orthorhombic Y$_3$Sc$_2$Zn$_3$ (Immm) by DFT-r2SCAN => volume 23.2 Å^3/atom
Ti10Sn6B (P-31m) by DFT-r2SCAN => shear modulus μ 68.1 GPa, tensile modulus 171 GPa, Poisson ratio (ν) 0.26, density 6.52 g/cm³, K 116 GPa, universal anisotropy index (5G_V/G$_R$ + K$_V$/K$_R$ − 6) 0.42
Cs2CrPu3O12 (C2/m) by r2SCAN+U => Cs 5p orbital occupancy per atom 5.9, normalized first moment of the occupied Cs 5p projected density of states about the VBM -7.08 eV, Cr 3d orbital occupancy per atom 4.0, normalized first moment of the occupied Cr 3d projected density of states about the VBM -2.49 eV, Pu 6d orbital occupancy per atom 1.6, normalized first moment of the occupied Pu 6d projected density of states about the VBM -3.87 eV
orthorhombic Tb$_4$Zn$_5$Ge$_6$ (Cmc2$_1$) by DFT-r2SCAN => volume 20.3 Å^3/atom
orthorhombic V$_6$Si$_5$ (Ibam) by DFT-r2SCAN => second-order elastic constant C$_{44}$ 110 GPa, second-order elastic constant C$_{55}$ 142 GPa, second-order elastic constant C$_{66}$ 132 GPa
orthorhombic Zn$_5$Al$_3$ (Cmmm) by DFT-r2SCAN => volume 15.1 Å^3/atom
rhombohedral KVSe$_2$ (R$\bar{3}$m) by DFT-r2SCAN => electron effective mass m$_n$* (density of states) 4.9 m_e, effective DOS N$_c$ (T = 300 K) 2.8e+20 cm⁻³, energy separation to the next conduction band of the same spin 1.44 eV, energy distance to the bottom of the conduction band of opposite spin 1.00 eV, hole mass 2.2 m_e, density of states effective mass of holes 4.4 m_e
tetragonal Nb$_2$CrB$_2$ (P4/mbm) by DFT-r2SCAN => interband contribution to ε$_2$ at 3 eV 20, interband contribution to ε$_2$ at 5 eV 13
trigonal TlCrTeO$_6$ (P$\bar{3}$1c) by DFT-r2SCAN => Bader volume averaged over Tl sites 15.7 Å^3, Bader volume averaged over Cr sites 7.6 Å^3, Bader volume averaged over Te sites 8.6 Å^3, Bader volume averaged over O sites 12.8 Å^3
trigonal AcBeGeH (P3m1) by r2SCAN shifted to the HSE06 gap => RI at 589 nm (polarization ⊥ c) 5.28, refractive index along the c axis at 589 nm 4.07
trigonal Rb$_3$MgCd$_2$Cl$_9$ (P$\bar{3}$m1) by r2SCAN+rVV10 => hole effective mass m$_h$* in the (001) plane 2.5 m_e, hole effective mass along [001] 3.5 m_e
trigonal Nb$_6$Mo$_2$Ga (P$\bar{3}$m1) by DFT-r2SCAN => reflectivity at 450 nm 54 %, reflectivity at 550 nm 59 %, reflectivity at 633 nm 64 %, reflectivity at 650 nm 65 %